Calculated properties

With ωB97M-V//ωB97X-D3(BJ), we obtain for gaseous RuCl2(CO)4 (name: tetracarbonyldichlororuthenium) a Ru 4d share of the extra electron's orbital in the fragmented anion of 46 %, a C 2p share of the extra electron's orbital in the fragmented anion of 16 %, a C 2s share of the extra electron's orbital in the fragmented anion of 14 %, a Cl 3p share of the extra electron's orbital in the fragmented anion of 10 %, a O 2p share of the extra electron's orbital in the fragmented anion of 7 % and a share of the extra electron's orbital in the fragmented anion that lies outside the free atoms' occupied shells of 6 %.